## PrTe2Se (space group Cmcm)
r2SCAN+rVV10 results
⟨V_Bader⟩(Pr): 20.6 Å^3
⟨V_Bader⟩(Te): 32.5 Å^3
⟨V_Bader⟩(Se): 32.1 Å^3

## YMg3Pd2 (space group P6/mmm)
DFT-r2SCAN results
⟨V_Bader⟩(Y): 20.2 Å^3
⟨V_Bader⟩(Mg): 8.2 Å^3
⟨V_Bader⟩(Pd): 37.4 Å^3

## Ca6Ge2O (space group P2_1/c)
DFT-r2SCAN results
⟨V_Bader⟩(Ca): 16.1 Å^3
⟨V_Bader⟩(Ge): 50.0 Å^3
⟨V_Bader⟩(O): 16.6 Å^3

## CaLaSi3 (space group Cmcm)
DFT-r2SCAN results
⟨V_Bader⟩(Ca): 14.9 Å^3
⟨V_Bader⟩(La): 22.9 Å^3
⟨V_Bader⟩(Si): 24.7 Å^3

## cobalt(II) niobate (space group Pbcn)
r2SCAN+U results
⟨V_Bader⟩(Co): 9.0 Å^3
⟨V_Bader⟩(Nb): 9.2 Å^3
⟨V_Bader⟩(O): 12.5 Å^3

## MgPtGa (space group P6_3/mmc)
DFT-r2SCAN results
⟨V_Bader⟩(Mg): 5.6 Å^3
⟨V_Bader⟩(Pt): 27.6 Å^3
⟨V_Bader⟩(Ga): 15.3 Å^3

## chromium aluminium carbide (space group R3m)
DFT-r2SCAN results
⟨V_Bader⟩(Cr): 11.2 Å^3
⟨V_Bader⟩(Al): 13.2 Å^3
⟨V_Bader⟩(C): 9.4 Å^3

## ScRuPdAl (space group F-43m)
DFT-r2SCAN results
⟨V_Bader⟩(Sc): 9.4 Å^3
⟨V_Bader⟩(Ru): 22.3 Å^3
⟨V_Bader⟩(Pd): 20.9 Å^3
⟨V_Bader⟩(Al): 7.9 Å^3

## RbMnThS3 (space group Cmcm)
r2SCAN+rVV10 results
⟨V_Bader⟩(Rb): 27.7 Å^3
⟨V_Bader⟩(Mn): 13.7 Å^3
⟨V_Bader⟩(Th): 21.3 Å^3
⟨V_Bader⟩(S): 32.0 Å^3

## LaPtGe (space group I4_1md)
DFT-r2SCAN results
⟨V_Bader⟩(La): 21.8 Å^3
⟨V_Bader⟩(Pt): 26.7 Å^3
⟨V_Bader⟩(Ge): 20.7 Å^3

## YCoGa (space group C2/m)
DFT-r2SCAN results
⟨V_Bader⟩(Y): 16.6 Å^3
⟨V_Bader⟩(Co): 17.5 Å^3
⟨V_Bader⟩(Ga): 22.2 Å^3

## SrGa3Al (space group I4mm)
DFT-r2SCAN results
⟨V_Bader⟩(Sr): 19.5 Å^3
⟨V_Bader⟩(Ga): 24.3 Å^3
⟨V_Bader⟩(Al): 14.1 Å^3